Calculated properties

## gadolinium oxide in #61
HSE06 hybrid DFT results
magnetic moment: 0.00 μB/atom

## tantalum cobalt gallium arsenide (Ta₂Co₂GaAs) in #122
r2SCAN meta-GGA results
magnetic moment: 0.00 μB/atom

## barium gallium thorium nitride (BaGaTh₆N₄) in #123
r2SCAN meta-GGA results
magnetic moment: 0.00 μB/atom

## Ag₄Cd₂Al₃ intermetallic in #160
DFT (PBEsol) results
magnetic moment: 0.00 μB/atom

## hafnium tin oxide (HfSn₄O₁₀) in #65
r2SCAN meta-GGA results
magnetic moment: 0.00 μB/atom

## CsTi₁₅AlSn₄Bi₄ in #38
r²SCAN+rVV10 results
remark: the magnetic order is undecided
magnetic moment: 0.05 μB/atom

## Sr₂CuO₂(O₂) in #2
r²SCAN+U+rVV10 results
magnetic moment: 0.00 μB/atom

## scandium zirconium nitride (ScZr₂N₄) in #122
r2SCAN meta-GGA results
magnetic moment: 0.00 μB/atom

## Na3Al3Sb4 in I-43d
r2SCAN meta-GGA results
magnetic moment: 0.00 μB/atom

## ordered LaW₀.₅Mo₀.₅N₃ in #146
r2SCAN meta-GGA results
magnetic moment: 0.00 μB/atom

## K₂PdSi₅S₁₂ in #127
r2SCAN meta-GGA results
magnetic moment: 0.00 μB/atom

## Mg₂InPSe₂ in #186
r²SCAN+rVV10 results
magnetic moment: 0.00 μB/atom

## cerium zirconium nitride (CeZr₂N₄) in #12
r2SCAN meta-GGA results
magnetic moment: 0.00 μB/atom

## Bi₆Al₅IrTe₆O₃₆ in #150
r2SCAN meta-GGA results
magnetic moment: 0.00 μB/atom

## Zr36Au17C18S in P-6m2
r2SCAN meta-GGA results
remark: the magnetic order is undecided
magnetic moment: 0.01 μB/atom

## LuAP in #62
DFT (PBEsol) results
magnetic moment: 0.00 μB/atom

## Li6Zn3N4 in P-3m1
r2SCAN meta-GGA results
magnetic moment: 0.00 μB/atom

## yttrium molybdenum oxide (YMoO₃) in #62
r²SCAN+U results
magnetic moment: 0.00 μB/atom

## SrPd₂Bi₂ intermetallic in #139
DFT (PBEsol) results
magnetic moment: 0.00 μB/atom

## lithium molybdate in #62
r²SCAN+U+rVV10 results
magnetic moment: 0.00 μB/atom

## KCuSi₄O₉ in #12
r2SCAN meta-GGA results
magnetic moment: 0.00 μB/atom

## Mg3Cd2Be5Te10 in P1
r²SCAN+rVV10 results
magnetic moment: 0.00 μB/atom

## YSb₃Se₆ in #11
r²SCAN+rVV10 results
magnetic moment: 0.00 μB/atom

## Zr7RhInAl in P4/mmm
DFT (PBEsol) results
magnetic moment: 0.00 μB/atom

## LiFe2InGa2O8 in P2/m
r²SCAN+U results
magnetic moment: 0.00 μB/atom

## magnesium zinc beryllium fluoride (MgZnBeF₆) in #33
HSE06 hybrid DFT results
magnetic moment: 0.00 μB/atom

## Ge₇Si₂₅ in #1
r2SCAN meta-GGA results
magnetic moment: 0.00 μB/atom

## TiGeO₃ in #148
r²SCAN+U+rVV10 results
magnetic moment: 0.00 μB/atom

## Ba₃Ca₄H₁₂BrCl in #174
r2SCAN meta-GGA results
magnetic moment: 0.00 μB/atom

## Ba₇Ag₂Bi intermetallic in #36
r²SCAN+rVV10 results
magnetic moment: 0.00 μB/atom

## BaPbIn₂Ge₈N₁₄ in #143
r2SCAN meta-GGA results
magnetic moment: 0.00 μB/atom

## Pd₃SnGeSb in #62
r2SCAN meta-GGA results
magnetic moment: 0.00 μB/atom